Computed values

With r²SCAN, we obtain for MnCoNi4 (Pmm2) a N(E) within ~0.4 eV of EF of 0.835 states/eV per atom, an electron spin polarization in an energy window around EF of -63.77 %, a largest normal-mode wavenumber at the simulation cell's Brillouin-zone center of 357.1 cm⁻¹ and a largest atomic spin magnetic moment of 3.656 μ_B.